Relaxed structures from a DFT study of Be on Ga's site at the Ga core of the 90° Shockley partial in GaSb (F-43m)

They can include metastable forms and reference structures, such as a clean host or a free molecule. Learned potentials proposed many of the starting structures, and made any amorphous part.

The defect in the dipole's cell (BeGa287Sb288, charge -1), relaxed in r2SCAN:
576
Lattice="21.2393 -21.3152 0.0118 23.7565 21.3152 -0.032 0 0 17.3492" pbc="T T T"
Sb 22.123 -18.207 0.013
Ga 24.602 -17.312 0.012
Sb 24.494 -14.654 0.008
Sb 16.975 -14.635 0.011
Ga 19.487 -13.747 0.013
Ga 26.964 -13.725 0.004
Sb 11.882 -11.091 0.021
Sb 19.447 -11.084 0.01
Sb 26.925 -11.082 -0.001
Ga 21.958 -10.205 0.006
Sb 29.43 -7.57 -0.005
Sb 21.987 -7.545 0.007
Ga 24.495 -6.657 0.002
Ga 31.922 -6.71 0.017
Ga 9.305 -6.61 0.018
Ga 16.985 -6.634 0.001
Sb 31.967 -4.057 0.015
Sb 17.104 -3.974 -0.004
Sb 24.612 -3.995 0.002
Sb 9.217 -3.947 0.02
Ga 4.147 -3.101 0.018
Ga 19.656 -3.1 0
Ga 27.122 -3.099 -0.006
Sb 20.005 -0.454 0.003
Ga 1.23 0.449 0.036
Sb 8.298 3.108 -0.004
Sb 22.845 3.105 -0.002
Sb 38.35 3.065 0.005
Ga 17.93 4.036 0.002
Ga 25.368 4.01 -0.004
Ga 40.848 4.02 -0.01
Sb 33.096 6.607 0.023
Sb 18.056 6.674 0.015
Sb 25.494 6.667 -0.002
Ga 13.162 7.514 0.022
Ga 28.016 7.548 0.002
Ga 35.627 7.529 -0.005
Ga 20.533 7.557 -0.003
Sb 13.132 10.148 -0.008
Sb 20.569 10.205 0.002
Sb 28.06 10.213 -0.001
Ga 15.605 11.035 0.029
Ga 23.053 11.105 -0.007
Ga 30.577 11.102 0.012
Sb 23.02 13.761 -0.01
Sb 30.556 13.772 -0.004
Ga 18.051 14.568 -0.014
Ga 25.511 14.656 -0.011
Sb 25.408 17.314 -0.018
Ga 20.401 18.181 -0.016
Sb 3.772 -0.447 0.099
Ga 8.607 0.431 0.081
Sb 15.435 3.308 0.135
Ga 33.07 3.913 0.069
Sb 15.582 13.673 0.067
Ga 34.466 -3.265 0.188
Ga 14.945 0.723 0.346
Sb 34.984 -0.684 0.694
Ga 12.658 0.718 1.347
Sb 37.623 -0.656 1.919
Sb 13.231 -3.847 2.006
Sb 12.063 3.251 2.018
Sb 30.633 -11.111 2.144
Ga 13.175 -6.535 2.096
Ga 15.86 -3.021 2.143
Sb 31.103 -0.499 2.122
Ga 26.275 0.46 2.093
Ga 42.512 0.472 2.14
Ga 7.04 4.048 2.122
Be 14.309 4.152 2.134
Ga 9.435 7.574 2.097
Ga 24.118 18.192 2.148
Sb 18.39 -18.191 2.179
Ga 20.882 -17.293 2.182
Sb 20.756 -14.64 2.177
Sb 28.2 -14.627 2.152
Ga 15.659 -13.79 2.18
Ga 23.251 -13.757 2.173
Sb 15.652 -11.101 2.172
Sb 23.205 -11.101 2.17
Ga 33.134 -10.3 2.158
Ga 10.622 -10.155 2.194
Ga 18.178 -10.202 2.181
Ga 25.696 -10.207 2.171
Sb 33.116 -7.672 2.164
Sb 25.718 -7.554 2.169
Sb 10.636 -7.457 2.181
Sb 18.213 -7.529 2.187
Ga 20.743 -6.654 2.178
Ga 28.213 -6.677 2.161
Sb 5.455 -3.967 2.196
Sb 20.865 -3.992 2.183
Sb 28.304 -4.02 2.162
Ga 38.003 -3.272 2.168
Ga 30.799 -3.159 2.187
Ga 23.392 -3.092 2.167
Ga 7.964 -3.017 2.232
Sb 16.398 -0.408 2.246
Sb 23.725 -0.443 2.15
Ga 18.891 0.458 2.201
Sb 4.601 3.099 2.169
Sb 19.128 3.111 2.169
Sb 26.63 3.107 2.151
Ga 36.934 3.863 2.167
Ga 21.624 3.997 2.168
Ga 29.201 3.968 2.16
Sb 14.352 6.571 2.168
Sb 29.292 6.644 2.162
Sb 36.885 6.573 2.156
Sb 21.755 6.653 2.165
Ga 16.786 7.527 2.171
Ga 31.837 7.509 2.205
Ga 24.25 7.559 2.166
Sb 16.844 10.165 2.187
Sb 24.299 10.219 2.165
Sb 31.867 10.204 2.179
Ga 19.315 11.071 2.17
Ga 26.803 11.115 2.165
Sb 19.285 13.721 2.169
Sb 26.785 13.778 2.161
Ga 21.756 14.63 2.16
Ga 29.293 14.685 2.168
Sb 21.65 17.284 2.15
Sb 23.773 20.852 2.159
Ga 35.588 -6.822 2.275
Ga 5.087 0.456 2.251
Sb 34.286 3.011 2.291
Sb 35.561 -4.189 2.376
Sb 7.677 -0.357 2.417
Ga 33.549 0.444 2.611
Sb 12.674 -0.357 3.866
Sb 15.354 3.171 4.144
Ga 12.085 -2.948 4.227
Sb 41.227 -0.465 4.245
Ga 29.871 0.447 4.242
Ga 38.652 0.452 4.202
Ga 10.715 4.081 4.162
Sb 10.672 6.717 4.248
Sb 24.487 -14.658 4.343
Sb 16.972 -14.649 4.343
Ga 19.485 -13.759 4.344
Ga 26.968 -13.773 4.334
Sb 19.449 -11.098 4.342
Sb 26.912 -11.126 4.334
Ga 29.396 -10.26 4.316
Ga 14.395 -10.151 4.33
Ga 21.96 -10.215 4.339
Sb 21.991 -7.556 4.338
Sb 29.384 -7.627 4.329
Sb 14.412 -7.457 4.303
Ga 31.885 -6.857 4.332
Ga 24.494 -6.658 4.335
Sb 31.883 -4.238 4.33
Sb 24.61 -4.002 4.331
Ga 19.621 -3.078 4.348
Ga 27.114 -3.109 4.327
Sb 27.382 -0.453 4.303
Ga 1.25 0.458 4.328
Sb 22.859 3.105 4.33
Sb 38.319 3.097 4.32
Sb 8.234 3.228 4.313
Ga 17.859 3.967 4.323
Ga 25.384 4.005 4.323
Ga 40.844 4.006 4.308
Sb 18.023 6.626 4.327
Sb 25.51 6.67 4.326
Ga 20.506 7.523 4.331
Ga 35.628 7.513 4.336
Ga 13.159 7.561 4.281
Ga 28.032 7.562 4.326
Sb 13.125 10.19 4.331
Sb 20.554 10.177 4.332
Sb 28.085 10.236 4.327
Ga 23.037 11.088 4.333
Ga 30.608 11.148 4.337
Sb 23.007 13.745 4.329
Sb 30.62 13.837 4.329
Ga 18.051 14.59 4.346
Ga 25.497 14.64 4.326
Sb 25.384 17.296 4.319
Ga 20.408 18.198 4.314
Sb 22.132 -18.203 4.35
Ga 24.61 -17.307 4.351
Sb 11.882 -11.101 4.355
Ga 16.959 -6.597 4.353
Ga 9.389 -6.49 4.358
Sb 39.216 -4.076 4.362
Sb 17.046 -3.926 4.36
Sb 9.417 -3.781 4.359
Ga 4.113 -3.116 4.352
Sb 3.757 -0.458 4.352
Sb 19.984 -0.433 4.419
Ga 15.149 0.51 4.381
Ga 22.533 0.455 4.359
Sb 30.431 3.064 4.357
Sb 33.09 6.596 4.406
Ga 15.616 11.021 4.361
Sb 15.603 13.649 4.406
Ga 34.292 -3.292 4.541
Ga 33.053 3.899 4.466
Ga 8.796 0.659 4.692
Sb 33.802 -0.697 5.065
Ga 11.079 0.659 5.694
Sb 31.151 -0.672 6.262
Sb 37.665 -0.505 6.434
Ga 42.492 0.456 6.42
Sb 11.822 3.149 6.356
Ga 14.323 3.986 6.41
Ga 9.441 7.562 6.427
Sb 18.362 -18.203 6.514
Ga 20.862 -17.308 6.517
Sb 20.743 -14.65 6.517
Sb 28.197 -14.618 6.518
Ga 23.242 -13.77 6.514
Ga 15.706 -13.738 6.511
Sb 15.676 -11.067 6.495
Sb 23.194 -11.113 6.512
Sb 30.637 -11.114 6.483
Ga 33.127 -10.272 6.509
Ga 10.622 -10.161 6.523
Ga 18.199 -10.191 6.508
Ga 25.686 -10.224 6.5
Sb 25.7 -7.573 6.505
Sb 33.113 -7.641 6.526
Sb 10.635 -7.466 6.523
Sb 18.231 -7.529 6.502
Ga 20.757 -6.654 6.506
Ga 28.194 -6.715 6.499
Ga 13.171 -6.542 6.493
Sb 28.255 -4.07 6.502
Sb 5.429 -4.001 6.51
Sb 20.879 -3.997 6.5
Sb 13.218 -3.852 6.48
Ga 30.744 -3.274 6.478
Ga 37.962 -3.171 6.509
Ga 23.406 -3.099 6.502
Ga 7.925 -3.046 6.506
Ga 15.81 -2.983 6.547
Sb 23.751 -0.451 6.514
Ga 26.257 0.478 6.493
Sb 4.608 3.114 6.507
Sb 19.101 3.096 6.49
Sb 26.612 3.122 6.502
Ga 21.614 3.984 6.491
Ga 29.162 4.006 6.496
Ga 37.04 3.992 6.527
Ga 7.062 4.061 6.508
Sb 14.322 6.642 6.47
Sb 21.748 6.645 6.498
Sb 29.277 6.67 6.505
Sb 36.951 6.661 6.502
Ga 16.808 7.509 6.498
Ga 24.25 7.543 6.495
Ga 31.814 7.548 6.541
Sb 16.839 10.155 6.528
Sb 24.295 10.204 6.497
Sb 31.858 10.229 6.515
Ga 19.318 11.051 6.5
Ga 26.8 11.096 6.496
Sb 19.296 13.698 6.499
Sb 26.773 13.758 6.492
Ga 21.759 14.64 6.496
Ga 29.278 14.655 6.491
Sb 21.655 17.299 6.488
Ga 24.126 18.206 6.487
Sb 23.8 20.869 6.464
Ga 35.597 -6.81 6.578
Sb 35.567 -4.178 6.648
Sb 7.337 -0.433 6.615
Ga 4.858 0.451 6.558
Ga 18.667 0.457 6.579
Sb 34.519 3.063 6.636
Sb 16.061 -0.324 6.719
Ga 35.237 0.49 6.945
Sb 11.075 -0.406 8.203
Ga 30.135 0.449 8.544
Ga 10.697 4.082 8.549
Sb 14.446 -7.509 8.639
Ga 11.714 -2.996 8.553
Sb 27.55 -0.457 8.595
Sb 41.385 -0.467 8.627
Ga 38.902 0.437 8.554
Sb 30.469 3.092 8.636
Sb 10.651 6.71 8.604
Ga 13.139 7.544 8.639
Sb 22.126 -18.206 8.687
Ga 24.605 -17.311 8.683
Sb 24.494 -14.654 8.682
Sb 16.976 -14.634 8.685
Ga 19.487 -13.747 8.688
Ga 26.964 -13.725 8.674
Sb 11.882 -11.091 8.696
Sb 19.447 -11.084 8.684
Sb 26.926 -11.082 8.673
Ga 14.407 -10.186 8.668
Ga 21.959 -10.205 8.681
Ga 29.42 -10.217 8.65
Sb 29.43 -7.57 8.668
Sb 21.987 -7.545 8.681
Ga 24.496 -6.657 8.677
Ga 31.923 -6.712 8.687
Ga 9.303 -6.615 8.692
Ga 16.984 -6.634 8.673
Sb 31.968 -4.059 8.688
Sb 39.207 -4.104 8.654
Sb 9.214 -3.951 8.693
Sb 17.102 -3.972 8.663
Sb 24.612 -3.996 8.676
Ga 4.148 -3.101 8.693
Ga 19.655 -3.102 8.673
Ga 27.122 -3.099 8.668
Sb 20.006 -0.456 8.672
Ga 1.23 0.449 8.71
Ga 22.518 0.457 8.657
Sb 8.276 3.107 8.657
Sb 22.842 3.105 8.666
Sb 38.351 3.065 8.68
Sb 15.508 3.238 8.655
Ga 33.07 3.912 8.744
Ga 17.987 4.049 8.671
Ga 25.367 4.009 8.669
Ga 40.849 4.021 8.665
Sb 33.096 6.607 8.698
Sb 18.059 6.683 8.674
Sb 25.493 6.667 8.671
Ga 28.015 7.548 8.676
Ga 35.627 7.528 8.669
Ga 20.542 7.559 8.669
Sb 13.126 10.173 8.655
Sb 20.57 10.207 8.675
Sb 28.059 10.212 8.673
Ga 15.609 11.037 8.696
Ga 23.055 11.106 8.666
Ga 30.577 11.101 8.687
Sb 15.583 13.675 8.74
Sb 23.021 13.762 8.664
Sb 30.554 13.77 8.67
Ga 18.052 14.57 8.659
Ga 25.512 14.656 8.663
Sb 25.408 17.314 8.656
Ga 20.401 18.182 8.658
Sb 3.772 -0.446 8.774
Ga 8.603 0.43 8.755
Ga 34.466 -3.266 8.862
Ga 14.953 0.679 9.009
Sb 34.984 -0.685 9.368
Ga 12.666 0.664 10.014
Sb 37.623 -0.656 10.594
Sb 13.23 -3.853 10.679
Sb 11.88 3.154 10.696
Sb 28.195 -14.625 10.827
Ga 23.252 -13.758 10.848
Sb 15.652 -11.101 10.847
Sb 23.206 -11.102 10.845
Sb 30.63 -11.104 10.818
Ga 33.131 -10.296 10.833
Ga 25.698 -10.208 10.846
Sb 33.116 -7.669 10.839
Sb 25.719 -7.555 10.844
Ga 28.214 -6.678 10.835
Ga 13.176 -6.54 10.77
Sb 28.305 -4.02 10.837
Ga 38.004 -3.272 10.842
Ga 23.392 -3.093 10.841
Ga 15.861 -3.036 10.816
Sb 31.104 -0.502 10.796
Sb 23.726 -0.443 10.824
Ga 26.276 0.46 10.767
Ga 42.512 0.473 10.815
Sb 4.601 3.1 10.845
Sb 19.141 3.103 10.845
Sb 26.628 3.107 10.826
Ga 36.934 3.863 10.842
Ga 21.636 3.999 10.842
Ga 29.199 3.968 10.834
Ga 7.039 4.051 10.796
Ga 14.292 4.142 10.806
Sb 29.292 6.643 10.836
Sb 36.885 6.573 10.831
Sb 21.757 6.655 10.84
Sb 14.35 6.753 10.842
Ga 9.425 7.583 10.769
Ga 16.845 7.552 10.848
Ga 24.253 7.56 10.84
Sb 24.3 10.22 10.839
Ga 19.327 11.082 10.844
Ga 26.804 11.116 10.839
Sb 19.289 13.73 10.844
Sb 26.785 13.779 10.835
Ga 21.761 14.634 10.835
Ga 29.294 14.685 10.842
Sb 21.652 17.287 10.825
Ga 24.12 18.194 10.823
Sb 23.773 20.853 10.834
Sb 18.392 -18.19 10.854
Ga 20.885 -17.292 10.858
Sb 20.756 -14.639 10.852
Ga 15.659 -13.79 10.855
Ga 10.622 -10.157 10.868
Ga 18.178 -10.201 10.855
Sb 10.636 -7.46 10.855
Sb 18.212 -7.527 10.861
Ga 20.743 -6.655 10.852
Sb 5.456 -3.966 10.871
Sb 20.865 -3.992 10.857
Ga 30.8 -3.162 10.861
Ga 7.965 -3.017 10.906
Sb 16.411 -0.423 10.918
Ga 18.903 0.448 10.875
Ga 5.087 0.457 10.926
Ga 31.837 7.508 10.88
Sb 16.852 10.186 10.862
Sb 31.867 10.203 10.853
Ga 35.59 -6.822 10.95
Sb 34.286 3.01 10.966
Sb 35.561 -4.189 11.05
Sb 7.678 -0.355 11.093
Ga 33.549 0.443 11.285
Sb 12.672 -0.373 12.55
Ga 12.085 -2.965 12.904
Sb 41.227 -0.464 12.92
Ga 29.871 0.446 12.916
Ga 38.652 0.452 12.877
Ga 10.684 4.103 12.901
Sb 10.66 6.733 12.925
Sb 22.135 -18.202 13.026
Ga 24.615 -17.307 13.03
Sb 24.487 -14.657 13.019
Sb 16.972 -14.648 13.018
Ga 19.486 -13.758 13.018
Ga 26.968 -13.773 13.013
Sb 11.882 -11.102 13.03
Sb 19.449 -11.097 13.016
Sb 26.913 -11.126 13.01
Ga 29.396 -10.258 12.995
Ga 14.395 -10.151 13.005
Ga 21.96 -10.215 13.014
Sb 21.991 -7.556 13.013
Sb 29.385 -7.625 13.004
Sb 14.411 -7.457 12.979
Ga 31.887 -6.86 13.011
Ga 24.495 -6.659 13.01
Ga 16.959 -6.597 13.029
Ga 9.389 -6.492 13.033
Sb 31.884 -4.24 13.006
Sb 39.217 -4.074 13.037
Sb 24.61 -4.002 13.005
Sb 17.045 -3.925 13.04
Sb 9.415 -3.783 13.035
Ga 4.115 -3.115 13.027
Ga 19.621 -3.08 13.022
Ga 27.114 -3.109 13.001
Sb 3.758 -0.456 13.028
Sb 27.382 -0.454 12.977
Ga 1.25 0.459 13.003
Ga 22.536 0.455 13.033
Sb 15.428 3.106 12.968
Sb 22.857 3.106 13.011
Sb 30.431 3.063 13.031
Sb 38.32 3.097 12.995
Sb 8.213 3.227 13
Ga 17.916 3.979 13.009
Ga 25.384 4.005 12.999
Ga 40.845 4.007 12.982
Sb 18.029 6.634 13.019
Sb 25.51 6.67 13.002
Ga 20.516 7.526 13.009
Ga 35.628 7.512 13.011
Ga 13.136 7.589 13.018
Ga 28.032 7.562 13.001
Sb 13.12 10.213 13.016
Sb 20.556 10.18 13.008
Sb 28.085 10.236 13.002
Ga 15.62 11.023 13.043
Ga 23.04 11.09 13.009
Ga 30.608 11.148 13.012
Sb 23.009 13.747 13.005
Sb 30.62 13.836 13.004
Ga 18.052 14.592 13.022
Ga 25.498 14.641 13.001
Sb 25.385 17.297 12.994
Ga 20.409 18.199 12.989
Sb 19.988 -0.436 13.098
Ga 15.159 0.436 13.071
Ga 33.053 3.899 13.141
Sb 33.09 6.596 13.081
Sb 15.603 13.652 13.082
Ga 34.292 -3.292 13.216
Ga 8.8 0.661 13.369
Sb 33.802 -0.698 13.74
Ga 11.081 0.661 14.378
Sb 31.151 -0.672 14.936
Sb 37.665 -0.505 15.109
Ga 42.492 0.456 15.095
Sb 11.828 3.147 15.052
Ga 9.44 7.566 15.121
Sb 23.8 20.869 15.138
Sb 18.362 -18.203 15.188
Ga 20.862 -17.308 15.192
Sb 20.743 -14.65 15.192
Sb 28.197 -14.618 15.197
Ga 23.242 -13.77 15.19
Ga 15.706 -13.738 15.185
Sb 15.676 -11.067 15.17
Sb 23.194 -11.112 15.187
Sb 30.636 -11.111 15.161
Ga 33.128 -10.273 15.207
Ga 10.623 -10.161 15.198
Ga 18.199 -10.191 15.183
Ga 25.686 -10.224 15.177
Sb 25.7 -7.573 15.18
Sb 33.113 -7.642 15.208
Sb 10.635 -7.465 15.199
Sb 18.231 -7.529 15.178
Ga 20.757 -6.654 15.18
Ga 28.194 -6.714 15.175
Ga 13.171 -6.541 15.17
Sb 28.255 -4.07 15.177
Sb 5.43 -4.001 15.185
Sb 20.879 -3.997 15.176
Sb 13.219 -3.85 15.162
Ga 30.744 -3.274 15.153
Ga 37.962 -3.172 15.185
Ga 23.406 -3.099 15.176
Ga 7.925 -3.044 15.184
Ga 15.813 -2.982 15.234
Sb 23.75 -0.451 15.19
Ga 4.86 0.452 15.233
Ga 26.257 0.478 15.168
Sb 4.611 3.114 15.189
Sb 19.103 3.096 15.192
Sb 26.612 3.122 15.178
Ga 14.33 3.982 15.192
Ga 21.615 3.985 15.176
Ga 29.162 4.006 15.17
Ga 37.04 3.992 15.201
Ga 7.065 4.061 15.207
Sb 14.323 6.639 15.168
Sb 21.749 6.646 15.178
Sb 29.277 6.67 15.18
Sb 36.951 6.661 15.177
Ga 16.809 7.51 15.195
Ga 24.25 7.543 15.171
Ga 31.814 7.548 15.216
Sb 16.839 10.155 15.209
Sb 24.296 10.204 15.174
Sb 31.859 10.229 15.19
Ga 19.319 11.051 15.178
Ga 26.8 11.096 15.172
Sb 19.297 13.699 15.175
Sb 26.773 13.758 15.168
Ga 21.759 14.64 15.171
Ga 29.279 14.656 15.166
Sb 21.655 17.299 15.163
Ga 24.126 18.206 15.162
Ga 35.597 -6.81 15.256
Sb 35.567 -4.178 15.323
Sb 7.339 -0.431 15.291
Ga 18.67 0.456 15.256
Sb 34.519 3.063 15.31
Sb 16.068 -0.323 15.425
Ga 35.237 0.49 15.62
Sb 11.083 -0.392 16.89
Ga 11.716 -2.983 17.233
Ga 30.135 0.45 17.219
Ga 38.902 0.437 17.229
Ga 14.407 -10.185 17.343
Ga 29.42 -10.217 17.331
Sb 14.446 -7.507 17.316
Sb 39.207 -4.105 17.329
Sb 27.55 -0.457 17.27
Sb 41.385 -0.467 17.301
Ga 22.517 0.458 17.333
Sb 30.469 3.093 17.311
Ga 10.728 4.069 17.275
Sb 10.662 6.702 17.28
